Calculated properties

Calculations on IrPtSi$_4$ (P4/mmm) with PET-OMat-S (machine-learned potential) yield a V/N of 15.9 Å^3/atom.
With DFT (PBE), we obtain for Ho3Ni7C2 (R-3m) a V/N of 13.0 Å^3/atom.